According to ωB97X-D3(BJ), the gas-phase reaction between VOCl3 and BH3 yielding the addition product VH(BH2O)Cl3 has a Hirshfeld partial charge on the V atom of the first reactant of 0.45 e, a B–H bond length (reacting bond, second reactant) of 1.20 Å, a Mayer bond order in reactant 2 of the B–H bond involved in the reaction of 0.98 and a q_Hirshfeld(B) in reactant 2 of 0.18 e.